Computed values

At the rev-vdW-DF2 level, rhombohedral Ba<sub>4</sub>AsO<sub>2</sub> (#166) shows an energy of formation of -1.79 eV per atom.

At the r2SCAN+rVV10 level, Li3ScO3 (P1) shows an energy of formation of -2.71 eV per atom.

At the r2SCAN+rVV10 level, triclinic NbTeSI<sub>2</sub> (#2) shows an energy of formation of -0.62 eV per atom.

According to DFT (r2SCAN), trigonal Mn<sub>2</sub>Ru<sub>3</sub>Sn (#164) has an energy of formation of -0.15 eV per atom.

At the DFT (r2SCAN) level, tetragonal Rh<sub>4</sub>PdCu<sub>4</sub>Zn<sub>7</sub>Ge<sub>2</sub> (#123) shows an energy of formation of -0.33 eV per atom.

According to r2SCANh, rhombohedral ordered SrTe<sub>0.5</sub>S<sub>0.5</sub> (#166) has an energy of formation of -2.25 eV per atom.

According to DFT (r2SCAN), orthorhombic Ni<sub>16</sub>Be<sub>8</sub>Si<sub>8</sub>H (#71) (spin polarization neglected) has an energy of formation of -0.46 eV per atom.

According to DFT (r2SCAN), Hf23Sn12 (P-62m) (no spin) has an energy of formation of -0.30 eV per atom.

According to DFT (r2SCAN), rhombohedral HfZr<sub>2</sub>Sb<sub>2</sub>N<sub>2</sub> (#166) has an energy of formation of -1.23 eV per atom.

At the DFT (r2SCAN) level, monoclinic Ba<sub>4</sub>Bi<sub>2</sub>RhIrO<sub>10</sub> (#5) shows an energy of formation of -1.92 eV per atom.

At the HSE06+D3 level, hexagonal boron nitride (#194) shows an energy of formation of -1.34 eV per atom. Experiment gives BN (P63/mmc) a formation enthalpy of -254.4 kJ/mol (hexagonal, 298 K).

At the DFT (r2SCAN) level, triclinic CaNbO<sub>3</sub> (#2) shows an energy of formation of -3.02 eV per atom.

According to DFT (r2SCAN), orthorhombic CaZn<sub>3</sub>Al<sub>2</sub> (#65) has an energy of formation of -0.25 eV per atom.

According to HSEsol, KAgMgSnO4 (P21/c) has an energy of formation of -1.71 eV per atom.

According to DFT (r2SCAN), hexagonal LaPt<sub>5</sub> (#191) has an energy of formation of -0.83 eV per atom.

According to DFT (r2SCAN), tetragonal Sm<sub>2</sub>BeGa<sub>2</sub>O<sub>7</sub> (#113) has an energy of formation of -2.91 eV per atom.

At the DFT (r2SCAN) level, trigonal Mn<sub>2</sub>TiN<sub>3</sub> (#164) shows an energy of formation of -0.99 eV per atom.

At the DFT (r2SCAN) level, orthorhombic gadolinium oxycarbonate (#60) shows an energy of formation of -2.96 eV per atom.

At the r2SCAN+U level, orthorhombic Ni<sub>4</sub>PtO<sub>6</sub> (#70) shows an energy of formation of -1.03 eV per atom.

At the DFT (r2SCAN) level, tetragonal Ta<sub>3</sub>Ru<sub>2</sub>P<sub>2</sub> (#123) shows an energy of formation of -0.45 eV per atom.

At the DFT (r2SCAN) level, cubic Ru<sub>2</sub>VSi (#225) shows an energy of formation of -0.64 eV per atom.

According to HSE06+D3, monoclinic MgSnS<sub>2</sub> (#11) has an energy of formation of -1.04 eV per atom.

According to DFT (r2SCAN), hexagonal KCoO<sub>2</sub> (#194) has an energy of formation of -1.42 eV per atom.

According to HSEsol, tetragonal Ba<sub>2</sub>LuHfHO<sub>5</sub> (#123) has an energy of formation of -3.06 eV per atom.